| Formula | Symmetry | Case | Method | Mean nearest-neighbour distance [angstrom] | Extent of the slab's atomic coordinates along the surface normal [angstrom] | Smallest interatomic separation [angstrom] |
|---|---|---|---|---|---|---|
| rutile vanadium dioxide | P4₂/mnm | (100) face, slab thickness = 6.8 Å | PBEsol | 1.822 | 6.469 | 1.771 |